compound  case  functional  remark  result
gas-phase negative ion formation via e⁻ + WO2H2 → WO2H⁻ + H  -  CCSD(T)//ωB97X-D3(BJ)  not checked against measurements; some of this molecule's thresholds have a large triples correction; a ground state's spin is unsure  thermodynamic threshold (T = 0 K) 1.36 eV
CC(CF3)O_ads on rhodium (111)  -  rev-vdW-DF2  -  shortest C–Rh bond length between adsorbate and surface 1.95 Å; shortest O–Rh bond length between adsorbate and surface 2.09 Å; max. C-C bond length (adsorbate) 1.53 Å; adsorbate C–O bond length 1.32 Å; adsorbate C–F bond length 1.35 Å
low-density amorphous structure of InGaZnO4 at 5.53 grams per cubic centimetre  O atom (bonded to 1 In, 1 Ga and 1 Zn; 2.92 Å from the defect) at an O vacancy holding one H (charge +1; as H on metal; the missing O was bonded to 1 In, 2 Ga and 1 Zn; nearest metals Ga at 1.7 Å, In at 2.5 Å, Ga at 2.6 Å, Zn at 2.7 Å and Ga at 3.4 Å)  HSE06 on r²SCAN geometries  such values missed their lab check; a learned potential made the glass; the sign means little, as η is near 1  ¹⁷O quadrupole coupling C_Q (eQV_zz/h) 4.54 MHz
Al(EtCp) adsorbed on Al-terminated RuAl(100)  -  r²SCAN+rVV10//rev-vdW-DF2  the same calculation in rev-vdW-DF2 missed its lab check on binding energies  harmonic free energy of adsorption at 10 Pa and 200 °C 0.09 eV; harmonic free energy of adsorption at 10 Pa and 300 °C 0.37 eV; harmonic free energy of adsorption at 10 Pa and 400 °C 0.64 eV